[HSE06] CuGeO3 [P21/c], (10-2) surface, ending in O over CuGeO, from the bulk band edges: electron affinity χ = 4.56 eV
[r2SCAN] cubic Ba2RuH6(331) slab [Fm-3m, No. 225], 2 H termination above BaH, from the bulk band edges: electron affinity χ = 1.39 eV
[HSE06] hexagonal lanthanum oxide(10-10) slab [P-3m1, No. 164], half a plane of O termination above LaO, from the bulk band edges: electron affinity χ = 0.15 eV [lab value: La2O3 (P-3m1): electron affinity 1.9 eV]
[r2SCAN] double perovskite barium magnesium tungstate(100) slab, half a plane of Ba termination above O, from the bulk band edges: electron affinity χ = 0.59 eV
[r2SCAN+U] monoclinic NiV2O6·4H2O(001) slab [C2/c, No. 15], H termination above O (out of VO2H2), O, VOH2 (out of VO2H2) and 2 O, from the bulk band edges: electron affinity χ = 4.69 eV
[HSE06] monoclinic SrMgB2O5(100) slab [P21/c, No. 14], O termination above O and MgB, from the bulk band edges: electron affinity χ = 0.69 eV
[r2SCAN] tetragonal BaCa4Cu2N4(100) slab [P4/ncc, No. 130], half a plane of Ba termination above CaN, from the bulk band edges: electron affinity χ = 1.49 eV
[HSE06] triclinic C4H20MnN4O18V6(010) slab [P-1, No. 2], O termination above H and OH2, from the bulk band edges: electron affinity χ = 3.90 eV